First-principles data

Compound & Space group & Method & Remark & top zone-centre optical mode [1/cm] \\
\hline
Sc$_{5}$As$_{4}$Se & I4/m & PET-OMat-S (machine-learned potential) & without LO-TO splitting & 239 \\